Relaxed structures from a DFT study of C on an outer site of N in free-standing monolayer MoSi2N4

They can include metastable forms and reference structures, such as a clean host or a free molecule. Learned potentials proposed many of the starting structures, and made any amorphous part.

A slab (CMo36N143Si72, charge +2, net moment 1 μB), relaxed in r2SCAN+rVV10:
252
Lattice="17.3378 0 0 -8.6689 15.015 0 0 0 23" pbc="T T F"
N 1.445 0.835 8.029
N 4.332 0.835 8.024
N 7.222 0.834 8.018
N 10.114 0.834 8.014
N 13.005 0.834 8.017
N 15.895 0.835 8.024
N 0.001 3.335 8.024
N 2.889 3.335 8.024
N 5.778 3.336 8.017
N 8.668 3.336 8.012
N 11.559 3.336 8.012
N 14.449 3.336 8.017
N -1.444 5.838 8.017
N 1.445 5.837 8.021
N 4.333 5.838 8.018
N 7.223 5.839 8.012
N 10.114 5.839 8.01
N 13.004 5.839 8.012
N -2.889 8.342 8.014
N 0 8.341 8.018
N 2.889 8.341 8.018
N 5.779 8.342 8.014
N 8.668 8.343 8.012
N 11.559 8.343 8.012
N -4.335 10.846 8.017
N -1.446 10.845 8.018
N 1.445 10.845 8.018
N 4.335 10.845 8.018
N 7.225 10.846 8.017
N 10.114 10.846 8.016
N -5.781 13.349 8.024
N -2.892 13.348 8.021
N -0.001 13.347 8.018
N 2.89 13.347 8.018
N 5.781 13.348 8.021
N 8.67 13.349 8.024
Si 0.001 1.668 8.509
Si 2.889 1.668 8.509
Si 5.778 1.669 8.499
Si 8.668 1.668 8.494
Si 11.559 1.668 8.494
Si 14.449 1.669 8.499
Si -1.444 4.17 8.499
Si 1.445 4.17 8.504
Si 4.334 4.17 8.499
Si 7.223 4.171 8.493
Si 10.114 4.171 8.49
Si 13.004 4.171 8.492
Si -2.889 6.673 8.494
Si 0 6.673 8.499
Si 2.889 6.673 8.499
Si 5.779 6.673 8.494
Si 8.669 6.674 8.49
Si 11.559 6.674 8.49
Si -4.334 9.177 8.494
Si -1.445 9.176 8.496
Si 1.445 9.176 8.498
Si 4.334 9.176 8.496
Si 7.224 9.177 8.494
Si 10.114 9.177 8.492
Si -5.78 11.68 8.499
Si -2.891 11.679 8.499
Si 0 11.679 8.498
Si 2.89 11.679 8.498
Si 5.78 11.679 8.498
Si 8.669 11.68 8.499
Si -7.224 14.182 8.509
Si -4.336 14.182 8.504
Si -1.446 14.182 8.499
Si 1.445 14.181 8.496
Si 4.335 14.181 8.499
Si 7.225 14.182 8.504
N 5.777 1.67 10.242
N 8.669 1.668 10.237
N 11.558 1.668 10.237
N 14.45 1.67 10.242
N -1.445 4.169 10.242
N 1.445 4.169 10.248
N 4.334 4.169 10.242
N 7.224 4.171 10.235
N 10.114 4.171 10.233
N 13.003 4.171 10.235
N -2.889 6.674 10.237
N 0 6.672 10.242
N 2.889 6.672 10.242
N 5.778 6.674 10.237
N 8.669 6.674 10.233
N 11.559 6.674 10.233
N -4.334 9.177 10.237
N -1.445 9.176 10.239
N 1.445 9.176 10.241
N 4.334 9.176 10.239
N 7.223 9.177 10.236
N 10.114 9.176 10.235
N -5.781 11.68 10.242
N -2.891 11.68 10.242
N -0.001 11.679 10.241
N 2.89 11.679 10.241
N 5.78 11.68 10.242
N 8.671 11.68 10.242
N -4.337 14.182 10.248
N -1.447 14.181 10.242
N 1.445 14.181 10.24
N 4.336 14.181 10.242
N 7.226 14.182 10.248
N 0 1.668 10.253
N 2.889 1.668 10.253
N -7.224 14.182 10.253
Mo -0.001 0 11.492
Mo 2.89 0 11.493
Mo 5.779 0.001 11.483
Mo 8.669 0 11.478
Mo 11.558 0 11.478
Mo 14.448 0.001 11.483
Mo 1.445 2.504 11.493
Mo 4.337 2.504 11.486
Mo 7.226 2.504 11.475
Mo 10.114 2.504 11.473
Mo 13.001 2.504 11.475
Mo 15.89 2.504 11.486
Mo -2.892 5.007 11.475
Mo -0.001 5.005 11.483
Mo 2.89 5.005 11.483
Mo 5.781 5.007 11.475
Mo 8.67 5.006 11.472
Mo 11.558 5.006 11.472
Mo -4.335 7.508 11.473
Mo -1.445 7.508 11.478
Mo 1.445 7.508 11.48
Mo 4.334 7.508 11.478
Mo 7.225 7.508 11.473
Mo 10.114 7.507 11.472
Mo -5.779 10.008 11.475
Mo -2.89 10.01 11.478
Mo 0 10.01 11.479
Mo 2.89 10.01 11.479
Mo 5.779 10.01 11.478
Mo 8.669 10.008 11.475
Mo -7.224 12.51 11.486
Mo -4.335 12.512 11.483
Mo -1.445 12.513 11.48
Mo 1.445 12.513 11.479
Mo 4.334 12.513 11.48
Mo 7.225 12.512 11.483
N 0 1.669 12.733
N 2.89 1.669 12.733
N 5.788 1.672 12.718
N 8.671 1.67 12.714
N 11.556 1.67 12.714
N 14.439 1.672 12.718
N -1.452 4.177 12.718
N 1.445 4.173 12.726
N 4.341 4.177 12.718
N 7.228 4.173 12.712
N 10.114 4.172 12.711
N 12.999 4.173 12.712
N -2.892 6.675 12.714
N -0.001 6.675 12.719
N 2.891 6.675 12.719
N 5.782 6.675 12.713
N 8.67 6.673 12.711
N 11.557 6.673 12.711
N -4.335 9.173 12.714
N -1.445 9.176 12.717
N 1.445 9.177 12.718
N 4.335 9.176 12.717
N 7.224 9.173 12.713
N 10.114 9.172 12.712
N -5.778 11.67 12.718
N -2.889 11.677 12.719
N 0 11.679 12.718
N 2.889 11.679 12.718
N 5.779 11.677 12.719
N 8.667 11.67 12.718
N -7.224 14.181 12.733
N -4.333 14.18 12.726
N -1.444 14.182 12.719
N 1.445 14.182 12.717
N 4.333 14.182 12.719
N 7.223 14.181 12.726
Si -0.052 1.698 14.484
Si 2.941 1.698 14.484
Si 5.802 1.672 14.462
Si 8.675 1.67 14.457
Si 11.552 1.67 14.457
Si 14.425 1.672 14.461
Si -1.46 4.189 14.461
Si 1.445 4.174 14.472
Si 4.349 4.189 14.461
Si 7.23 4.175 14.455
Si 10.114 4.173 14.454
Si 12.997 4.175 14.455
Si -2.894 6.679 14.457
Si -0.001 6.677 14.463
Si 2.89 6.677 14.463
Si 5.783 6.679 14.456
Si 8.67 6.673 14.453
Si 11.557 6.673 14.454
Si -4.332 9.17 14.457
Si -1.444 9.177 14.46
Si 1.445 9.177 14.461
Si 4.334 9.177 14.46
Si 7.222 9.17 14.456
Si 10.114 9.169 14.455
Si -5.771 11.657 14.462
Si -2.887 11.677 14.463
Si 0.001 11.678 14.461
Si 2.888 11.678 14.461
Si 5.776 11.677 14.463
Si 8.66 11.657 14.461
Si -7.224 14.122 14.484
Si -4.332 14.18 14.472
Si -1.442 14.18 14.463
Si 1.445 14.18 14.46
Si 4.331 14.18 14.463
Si 7.221 14.18 14.471
N 4.375 0.836 14.949
N 7.239 0.834 14.941
N 10.114 0.834 14.939
N 12.988 0.834 14.941
N 15.852 0.837 14.949
N 5.79 3.343 14.938
N 8.672 3.338 14.935
N 11.555 3.338 14.935
N 14.437 3.343 14.938
N -0.022 3.371 14.949
N 2.912 3.371 14.95
N 1.445 5.846 14.944
N 7.227 5.842 14.935
N 10.114 5.839 14.934
N 13 5.842 14.935
N -1.452 5.853 14.941
N 4.341 5.853 14.941
N -2.889 8.342 14.939
N 0 8.345 14.941
N 2.889 8.345 14.941
N 5.778 8.342 14.939
N 8.668 8.338 14.935
N 11.559 8.338 14.935
N -4.326 10.832 14.941
N -1.442 10.843 14.941
N 1.445 10.845 14.941
N 4.332 10.843 14.941
N 7.216 10.832 14.941
N 10.114 10.833 14.938
N -5.761 13.311 14.949
N -2.884 13.344 14.944
N 0.002 13.345 14.941
N 2.887 13.345 14.941
N 5.773 13.344 14.944
N 8.65 13.311 14.949
C 1.445 0.834 14.99

A slab (CMo36N143Si72, charge +1), relaxed in r2SCAN+rVV10:
252
Lattice="17.3378 0 0 -8.6689 15.015 0 0 0 23" pbc="T T F"
N 8.668 3.336 7.948
N 11.559 3.336 7.948
N 7.223 5.839 7.948
N 10.114 5.84 7.947
N 13.005 5.839 7.948
N 8.669 8.343 7.948
N 11.559 8.343 7.948
N 1.445 0.835 7.969
N 4.332 0.835 7.964
N 7.222 0.834 7.955
N 10.114 0.834 7.951
N 13.006 0.834 7.955
N 15.896 0.835 7.964
N 0.002 3.335 7.964
N 2.888 3.335 7.964
N 5.777 3.336 7.956
N 14.451 3.336 7.956
N -1.443 5.838 7.955
N 1.445 5.837 7.96
N 4.333 5.838 7.955
N -2.889 8.343 7.951
N 0 8.341 7.955
N 2.89 8.341 7.955
N 5.779 8.343 7.951
N -4.335 10.847 7.955
N -1.445 10.845 7.955
N 1.445 10.845 7.955
N 4.335 10.845 7.955
N 7.225 10.847 7.955
N 10.114 10.847 7.956
N -5.78 13.349 7.964
N -2.892 13.349 7.961
N -0.001 13.348 7.955
N 2.891 13.348 7.955
N 5.782 13.349 7.961
N 8.67 13.349 7.964
Si 5.778 1.668 8.447
Si 8.668 1.668 8.438
Si 11.559 1.668 8.438
Si 14.45 1.668 8.447
Si -1.443 4.17 8.447
Si 4.333 4.17 8.447
Si 7.223 4.171 8.437
Si 10.114 4.171 8.434
Si 13.004 4.171 8.437
Si -2.889 6.673 8.438
Si 0.001 6.673 8.444
Si 2.889 6.673 8.444
Si 5.779 6.673 8.438
Si 8.669 6.674 8.435
Si 11.559 6.674 8.434
Si -4.334 9.177 8.438
Si -1.444 9.176 8.441
Si 1.445 9.176 8.442
Si 4.334 9.176 8.441
Si 7.224 9.177 8.438
Si 10.114 9.177 8.437
Si -5.779 11.681 8.447
Si -2.89 11.68 8.444
Si 0 11.679 8.442
Si 2.89 11.679 8.442
Si 5.78 11.68 8.445
Si 8.669 11.681 8.447
Si -1.446 14.182 8.444
Si 1.445 14.181 8.441
Si 4.336 14.182 8.445
Si 0.001 1.668 8.458
Si 2.889 1.668 8.458
Si 1.445 4.169 8.454
Si -7.224 14.183 8.458
Si -4.336 14.183 8.454
Si 7.226 14.183 8.454
N 0.002 1.668 10.196
N 2.888 1.668 10.196
N 5.777 1.668 10.186
N 8.669 1.667 10.177
N 11.558 1.667 10.177
N 14.45 1.668 10.186
N -1.443 4.17 10.186
N 1.445 4.17 10.193
N 4.333 4.17 10.186
N 7.224 4.171 10.175
N 10.114 4.171 10.173
N 13.003 4.171 10.175
N -2.888 6.675 10.177
N 0.001 6.674 10.183
N 2.889 6.674 10.183
N 5.778 6.675 10.177
N 8.669 6.674 10.173
N 11.559 6.674 10.173
N -4.333 9.177 10.177
N -1.444 9.177 10.18
N 1.445 9.177 10.181
N 4.334 9.177 10.18
N 7.223 9.177 10.177
N 10.114 9.176 10.175
N -5.779 11.681 10.186
N -2.889 11.68 10.183
N 0 11.679 10.181
N 2.889 11.679 10.181
N 5.779 11.68 10.184
N 8.669 11.681 10.186
N -7.224 14.183 10.196
N -4.336 14.182 10.193
N -1.445 14.181 10.183
N 1.445 14.18 10.18
N 4.335 14.181 10.183
N 7.225 14.182 10.193
Mo 0.005 0.003 11.443
Mo 2.885 0.003 11.443
Mo 8.671 0 11.42
Mo 11.557 0 11.42
Mo -1.446 2.504 11.431
Mo 1.445 2.497 11.442
Mo 4.336 2.504 11.43
Mo 7.225 2.504 11.416
Mo 10.114 2.502 11.414
Mo 13.003 2.504 11.417
Mo -2.89 5.006 11.417
Mo 0.002 5.007 11.427
Mo 2.888 5.007 11.427
Mo 5.78 5.006 11.417
Mo 8.67 5.006 11.413
Mo 11.558 5.006 11.413
Mo -4.334 7.508 11.415
Mo -1.445 7.509 11.42
Mo 1.445 7.508 11.423
Mo 4.335 7.509 11.42
Mo 7.224 7.508 11.415
Mo 10.114 7.507 11.413
Mo -5.779 10.009 11.417
Mo -2.889 10.009 11.42
Mo 0.001 10.011 11.421
Mo 2.888 10.011 11.421
Mo 5.779 10.009 11.42
Mo 8.669 10.009 11.417
Mo -7.224 12.512 11.431
Mo -4.332 12.514 11.427
Mo -1.444 12.513 11.423
Mo 1.445 12.511 11.421
Mo 4.334 12.513 11.423
Mo 7.221 12.514 11.427
Mo -2.889 15.013 11.427
Mo 5.779 15.013 11.427
N -0.002 1.67 12.679
N 2.892 1.67 12.679
N 5.789 1.672 12.658
N 8.672 1.67 12.655
N 11.556 1.67 12.655
N 14.439 1.672 12.658
N -1.453 4.178 12.658
N 1.445 4.176 12.671
N 4.342 4.178 12.658
N 7.228 4.173 12.654
N 10.114 4.172 12.652
N 13 4.173 12.654
N -2.892 6.675 12.655
N -0.001 6.677 12.662
N 2.891 6.677 12.662
N 5.782 6.675 12.655
N 8.67 6.673 12.653
N 11.558 6.673 12.653
N -4.334 9.173 12.655
N -1.445 9.176 12.66
N 1.445 9.178 12.662
N 4.335 9.176 12.66
N 7.224 9.173 12.655
N 10.114 9.172 12.654
N -5.778 11.669 12.658
N -2.887 11.677 12.662
N 0.001 11.678 12.662
N 2.889 11.678 12.662
N 5.777 11.676 12.662
N 8.667 11.669 12.658
N -7.224 14.179 12.679
N -4.331 14.179 12.671
N -1.441 14.181 12.662
N 1.445 14.181 12.66
N 4.331 14.181 12.662
N 7.22 14.179 12.671
Si 5.789 1.669 14.402
Si 8.672 1.67 14.396
Si 11.556 1.67 14.396
Si 14.439 1.669 14.402
Si -1.45 4.179 14.402
Si 1.445 4.165 14.419
Si 4.34 4.179 14.402
Si 7.227 4.173 14.395
Si 10.114 4.172 14.393
Si 13.001 4.173 14.395
Si -2.892 6.676 14.396
Si 0 6.674 14.405
Si 2.89 6.674 14.405
Si 5.782 6.676 14.396
Si 8.67 6.673 14.393
Si 11.558 6.673 14.393
Si -4.333 9.173 14.397
Si -1.444 9.177 14.401
Si 1.445 9.176 14.403
Si 4.334 9.177 14.401
Si 7.223 9.173 14.396
Si 10.114 9.173 14.395
Si -5.775 11.671 14.402
Si -2.889 11.679 14.405
Si 0 11.679 14.403
Si 2.89 11.679 14.403
Si 5.78 11.679 14.405
Si 8.665 11.671 14.402
Si -4.34 14.184 14.419
Si -1.445 14.181 14.405
Si 1.445 14.181 14.401
Si 4.335 14.181 14.405
Si 7.23 14.184 14.419
Si 0.006 1.665 14.469
Si 2.884 1.665 14.469
Si -7.224 14.188 14.469
N 4.373 0.836 14.891
N 7.236 0.836 14.884
N 10.114 0.835 14.883
N 12.991 0.836 14.884
N 15.855 0.836 14.891
N 5.789 3.342 14.88
N 8.672 3.339 14.88
N 11.556 3.339 14.88
N 14.439 3.342 14.88
N -0.02 3.369 14.891
N 2.91 3.369 14.891
N -1.452 5.85 14.884
N 1.445 5.846 14.889
N 4.342 5.85 14.884
N 7.227 5.841 14.88
N 10.114 5.84 14.879
N 13.001 5.841 14.88
N -2.89 8.342 14.883
N 0 8.344 14.888
N 2.89 8.344 14.888
N 5.78 8.342 14.883
N 8.669 8.339 14.88
N 11.559 8.339 14.88
N -4.329 10.834 14.884
N -1.443 10.843 14.888
N 1.445 10.845 14.888
N 4.333 10.843 14.888
N 7.219 10.834 14.884
N 10.114 10.834 14.88
N -5.761 13.314 14.891
N -2.884 13.344 14.889
N 0.002 13.346 14.887
N 2.888 13.346 14.887
N 5.774 13.344 14.889
N 8.651 13.314 14.891
C 1.445 0.835 15.053

A slab (CMo36N143Si72, charge +1, net moment 2 μB), relaxed in r2SCAN+rVV10:
252
Lattice="17.3378 0 0 -8.6689 15.015 0 0 0 23" pbc="T T F"
N 1.445 0.835 8.023
N 4.332 0.835 8.018
N 7.222 0.834 8.012
N 10.114 0.834 8.009
N 13.005 0.834 8.012
N 15.895 0.835 8.018
N 0.001 3.335 8.018
N 2.889 3.335 8.018
N 5.778 3.336 8.011
N 8.668 3.336 8.007
N 11.559 3.336 8.007
N 14.449 3.336 8.011
N -1.444 5.838 8.012
N 1.445 5.837 8.015
N 4.333 5.838 8.012
N 7.223 5.839 8.006
N 10.114 5.839 8.005
N 13.004 5.839 8.006
N -2.889 8.342 8.009
N 0 8.341 8.012
N 2.889 8.341 8.012
N 5.779 8.342 8.008
N 8.668 8.343 8.006
N 11.559 8.343 8.006
N -4.335 10.846 8.012
N -1.446 10.845 8.012
N 1.445 10.845 8.012
N 4.335 10.845 8.012
N 7.225 10.846 8.012
N 10.114 10.846 8.011
N -5.781 13.349 8.018
N -2.892 13.348 8.015
N -0.001 13.347 8.012
N 2.89 13.347 8.012
N 5.781 13.348 8.015
N 8.67 13.349 8.018
Si 0.001 1.668 8.511
Si 2.889 1.668 8.511
Si 5.778 1.669 8.501
Si 8.668 1.668 8.496
Si 11.559 1.668 8.496
Si 14.449 1.669 8.501
Si -1.445 4.17 8.501
Si 1.445 4.17 8.506
Si 4.334 4.17 8.501
Si 7.224 4.171 8.495
Si 10.114 4.171 8.493
Si 13.004 4.171 8.495
Si -2.889 6.674 8.496
Si 0 6.673 8.501
Si 2.889 6.673 8.501
Si 5.779 6.674 8.496
Si 8.669 6.674 8.493
Si 11.559 6.674 8.493
Si -4.334 9.177 8.496
Si -1.445 9.176 8.499
Si 1.445 9.176 8.5
Si 4.334 9.176 8.499
Si 7.224 9.177 8.496
Si 10.114 9.177 8.495
Si -5.78 11.68 8.501
Si -2.891 11.679 8.501
Si 0 11.679 8.5
Si 2.89 11.679 8.5
Si 5.78 11.679 8.501
Si 8.669 11.68 8.501
Si -7.224 14.182 8.511
Si -4.336 14.182 8.506
Si -1.446 14.181 8.501
Si 1.445 14.181 8.499
Si 4.335 14.181 8.501
Si 7.225 14.182 8.506
N 5.778 1.67 10.24
N 8.669 1.668 10.234
N 11.558 1.668 10.234
N 14.45 1.67 10.24
N -1.445 4.169 10.24
N 1.445 4.169 10.245
N 4.335 4.169 10.24
N 7.224 4.171 10.233
N 10.114 4.171 10.231
N 13.003 4.171 10.233
N -2.889 6.674 10.234
N 0 6.672 10.239
N 2.889 6.672 10.239
N 5.779 6.674 10.234
N 8.669 6.674 10.231
N 11.559 6.674 10.231
N -4.334 9.177 10.234
N -1.445 9.176 10.237
N 1.445 9.176 10.238
N 4.334 9.176 10.237
N 7.223 9.176 10.234
N 10.114 9.176 10.233
N -5.781 11.68 10.24
N -2.891 11.68 10.239
N -0.001 11.679 10.239
N 2.89 11.679 10.238
N 5.78 11.68 10.239
N 8.671 11.68 10.24
N -4.336 14.182 10.245
N -1.447 14.182 10.239
N 1.445 14.181 10.237
N 4.336 14.182 10.239
N 7.226 14.182 10.245
N 0 1.668 10.25
N 2.889 1.668 10.25
N -7.224 14.182 10.25
Mo -0.001 0 11.493
Mo 2.891 0 11.493
Mo 5.779 0.002 11.483
Mo 8.669 0 11.478
Mo 11.558 0 11.478
Mo 14.448 0.002 11.483
Mo 1.445 2.504 11.493
Mo 4.337 2.505 11.486
Mo 7.227 2.504 11.476
Mo 10.114 2.504 11.474
Mo 13.001 2.504 11.476
Mo 15.89 2.505 11.486
Mo -2.892 5.007 11.476
Mo -0.001 5.005 11.483
Mo 2.891 5.005 11.483
Mo 5.781 5.007 11.476
Mo 8.67 5.006 11.472
Mo 11.558 5.006 11.472
Mo -4.335 7.507 11.474
Mo -1.445 7.508 11.478
Mo 1.445 7.508 11.48
Mo 4.334 7.508 11.478
Mo 7.225 7.507 11.474
Mo 10.114 7.507 11.472
Mo -5.779 10.008 11.476
Mo -2.89 10.01 11.478
Mo -0.001 10.01 11.479
Mo 2.89 10.01 11.479
Mo 5.779 10.01 11.478
Mo 8.669 10.007 11.476
Mo -4.336 12.512 11.483
Mo -1.445 12.513 11.48
Mo 1.445 12.513 11.479
Mo 4.334 12.513 11.48
Mo 7.225 12.512 11.483
Mo 10.114 12.51 11.486
N -0.001 1.669 12.736
N 2.89 1.669 12.736
N 5.788 1.672 12.722
N 8.671 1.671 12.717
N 11.556 1.671 12.717
N 14.439 1.672 12.722
N -1.452 4.177 12.721
N 1.445 4.173 12.729
N 4.342 4.177 12.721
N 7.228 4.173 12.715
N 10.114 4.172 12.714
N 12.999 4.174 12.715
N -2.893 6.675 12.717
N -0.001 6.675 12.722
N 2.891 6.675 12.722
N 5.782 6.675 12.717
N 8.67 6.673 12.714
N 11.557 6.673 12.714
N -4.335 9.173 12.717
N -1.445 9.176 12.72
N 1.445 9.177 12.721
N 4.335 9.176 12.72
N 7.224 9.173 12.716
N 10.114 9.171 12.715
N -5.778 11.669 12.721
N -2.889 11.677 12.722
N 0 11.679 12.721
N 2.889 11.679 12.721
N 5.779 11.677 12.722
N 8.667 11.669 12.721
N -7.224 14.181 12.736
N -4.333 14.18 12.729
N -1.444 14.182 12.722
N 1.445 14.182 12.72
N 4.333 14.182 12.722
N 7.222 14.18 12.729
Si -0.051 1.698 14.483
Si 2.94 1.698 14.483
Si 5.802 1.672 14.46
Si 8.675 1.67 14.455
Si 11.552 1.67 14.455
Si 14.425 1.672 14.46
Si -1.46 4.189 14.46
Si 1.445 4.174 14.47
Si 4.349 4.189 14.46
Si 7.23 4.175 14.454
Si 10.114 4.173 14.452
Si 12.997 4.175 14.454
Si -2.894 6.679 14.455
Si -0.001 6.677 14.461
Si 2.89 6.677 14.461
Si 5.783 6.679 14.455
Si 8.67 6.673 14.452
Si 11.557 6.673 14.452
Si -4.332 9.17 14.455
Si -1.444 9.177 14.459
Si 1.445 9.177 14.46
Si 4.334 9.177 14.459
Si 7.222 9.17 14.455
Si 10.114 9.169 14.454
Si -5.771 11.657 14.46
Si -2.887 11.677 14.461
Si 0.001 11.678 14.46
Si 2.888 11.678 14.46
Si 5.776 11.677 14.461
Si 8.661 11.657 14.46
Si -7.224 14.123 14.483
Si -4.332 14.18 14.47
Si -1.442 14.18 14.462
Si 1.445 14.18 14.459
Si 4.331 14.18 14.462
Si 7.221 14.18 14.47
N 7.239 0.834 14.948
N 10.114 0.834 14.946
N 12.988 0.834 14.948
N 5.79 3.343 14.945
N 8.672 3.338 14.942
N 11.555 3.338 14.942
N 14.437 3.343 14.945
N 7.227 5.842 14.942
N 10.114 5.839 14.941
N 13 5.842 14.942
N -1.452 5.853 14.948
N 4.341 5.853 14.947
N -2.889 8.342 14.945
N 0 8.345 14.947
N 2.889 8.345 14.947
N 5.778 8.342 14.945
N 8.668 8.338 14.942
N 11.559 8.338 14.942
N -4.326 10.832 14.948
N -1.442 10.843 14.948
N 1.445 10.845 14.948
N 4.332 10.843 14.947
N 7.216 10.832 14.947
N 10.114 10.833 14.944
N 0.002 13.345 14.948
N 2.887 13.345 14.948
C 1.445 0.835 14.995
N 4.375 0.837 14.956
N 15.853 0.837 14.956
N -0.022 3.371 14.955
N 2.912 3.371 14.956
N 1.445 5.846 14.95
N -5.761 13.311 14.955
N -2.884 13.344 14.951
N 5.773 13.344 14.95
N 8.651 13.311 14.955
